DFT results

* SiH₃SiH₂ dissociation into SiH₃ and SiH₂ on the Si-terminated (011) surface of MnP-type RhSi (lattice axes b < a < c): rev-vdW-DF2 (remark: this method missed its lab check; an adsorbate has partly split; the saddle has no imaginary mode on a rigid slab; the saddle is mainly another motion than the bond's breaking) activation barrier from the adsorbed reactant 0.46 eV
* 4H-SiC, defect pair of N incorporated on the C sublattice and B incorporated on the C sublattice, 4H polytype, charge +1, spin 1/2, on the hexagonal site of C and the quasi-cubic site of C, about C1 symmetry, nucleus: Si with 2 C at 1.87 Å, 1 N at 1.91 Å and 1 B at 1.92 Å, 1.92 Å from the atom with the most spin: DD-PBE0 on HSE06 geometries (remark: the isotropic part lacks core polarization) isotropic ²⁹Si hyperfine coupling a 18.2 MHz, axial ²⁹Si hyperfine coupling b (A∥ = a + 2b) -0.73 MHz
* Mo (110), bare, reaction Mo(NMe2)4 → Mo(NMe2)3* + NMe2* (Mo(NMe2)4 = tetrakis(dimethylamido)molybdenum) at a full inhibitor layer of aniline (bound by aniline → C6H6N* + ½ H2; 2.6 per nm²), less one molecule per cell,, 1.54 nm² supercell: r²SCAN+rVV10 (remark: not checked against measurements; an unconfirmed saddle) transition-state energy (relative to the separated reactants) 0.03 eV, shift of the transition-state energy by the inhibitor (inhibited less uninhibited surface, each at its best site) 4.30 eV
* V–V pair (neutral atoms, isolated), lowest-lying state found, central collision (b = 0), energy in the centre-of-mass frame: scalar-relativistic r²SCAN (remark: not checked against measurements) distance of closest approach (at 300 eV) 0.689 Å, distance of closest approach (at 1000 eV) 0.4998 Å, distance of closest approach (at 3000 eV) 0.3345 Å